Computed values

- Y2Si2O7 glass, reaction Y-O + NH3 → Y-NH2 + H-O of one molecule with one Y-O bond, one representative site: d(Y–O) = 2.3 Å, attacked Y neighbors 7 O, leaving O neighbors 1 Si + 3 Y, ∠Y–O–X = 98°, 105°, 129° from this bond: r2SCAN+rVV10 (remark: not checked against measurements; a learned potential made the glass; the search is unsure in glasses with a metal) energy of the molecule beside the bond before it reacts (relative to the free gas and the empty glass) -0.15 eV